DFT results

CrIr2, (001) surface slab, thickness ≈ 8 Å, indexed as {0001} in the underlying hexagonal cell, Pd substituted for the outermost Ir by r²SCAN (remark: doubtful) → density of states within about 0.2 eV of the Fermi energy 0.930 states/eV per atom, spin polarisation of the electronic states near the Fermi level 44.17 %, highest spin moment of any atom 3.291 μ_B